Simulation summary

Q: What does r2SCAN ΔSCF on r2SCAN+rVV10 geometries give for a Hf atom (bonded to 4 N, and to F of the surface) of intact adsorbed Hf(NMe2)4 on amorphous HfO2 with 6.7 F per nm² (coverage 0.84 per nm²) (remark: not checked against measurements; one small patch, and a learned potential made the glass; the surface is metastable, as it has a lower form; less sure for a transition metal in a compound)?
A: The change in hafnium 4f7/2 binding energy from Hf bound to 4 N in tetrakis(dimethylamino)hafnium gas is 1.46 eV, the initial-state contribution to the Hf 4f7/2 core-level shift relative to Hf bonded to 4 N in gaseous Hf(NMe2)4 is 2.34 eV and the ΔBE_FS of Hf 4f7/2 relative to Hf bonded to 4 N in gaseous Hf(NMe2)4 is -0.88 eV.

Task: estimate the r2SCAN+rVV10 result for a Sn atom (in C6H18N3Sn; bonded to 3 N, and to Ge of the surface) of the adsorbed product of the step Ge-H* + Sn(NMe2)4 → Ge-Sn(NMe2)3* + HNMe2 on H-terminated Ge(100)-(2×1) (one H per dimer atom) (coverage = 0.78/nm2) (remark: the product may have lower forms).
Answer: smallest bonded Sn–N distance 2.03 Å, Sn-N bond length (max) 2.05 Å, tin–germanium bond distance to the surface 2.62 Å and Δz above the uppermost heavy atom of the adsorbate-free surface 2.5 Å